| Crystal | System | Theory | Remark | Cu 2p3/2 binding energy (referenced to the Fermi level, calibrated to one measured line) [eV] | EB(Cu 2p3/2) − EB(substrate Cu 2p3/2) [eV] |
|---|---|---|---|---|---|
| pristine copper (111) substrate | surface Cu atom (bonded to H and 9 Cu, and to N of the adsorbate; 0.2 Å above the adsorbate-free surface's top heavy atom) beside the adsorbed product of the step NH2* → NH* + H* (earlier: NH2 is adsorbed alone), adsorbate coverage of 1.14 per nm² | RPBE ΔSCF on r2SCAN+rVV10 geometries | the product may have lower forms | 932.67 | -0.14 |